Calculated properties

Cleavage through a sheet of interstitial H in the (01-12) plane of LiTaO3 (R3c) (LiNbO3-type structure, 7.12 H per nm² or 2 per primitive cell of the plane, neutral cell, cut between atomic planes 1.03 Å apart, with Li outermost on one side and O on the other) was studied in PBEsol on rescaled r²SCAN geometries (remark: not checked against measurements), where its critical stress σc for rigid cleavage, estimated at the r²SCAN peak-stress opening equals 16.5 GPa and its peak traction change Δσ_max/σ_max,0 relative to the pure crystal (estimated at the r²SCAN peak opening) equals -29.2 %.